CuAg3Si2Se6 (P1) was studied in PET-MAD-S 1.6 (machine-learned potential) (remark: without LO-TO splitting), where its ω_max(Γ) equals 452 cm^-1.

Within r2SCAN+D3(BJ), Zr₂SnS₂Se₄ (P3m1) (at the lattice parameters of Zr₂TiS₂Se₄) is found to have a frequency of the lowest Γ-point optical mode (negative values denote imaginary frequencies) of 25.36 cm^-1.

Within mBEEF, Hf₂SnSb₃ (P4̄m2) is found to have a calculated VBM–CBM gap of 0.00 eV.

Ga2Te3 (Cc) was studied in r2SCAN, where its calculated VBM–CBM gap equals 1.06 eV. Experimentally, Ga2Te3 (sphalerite, F-43m) has a band gap of 1.35 eV (298 K).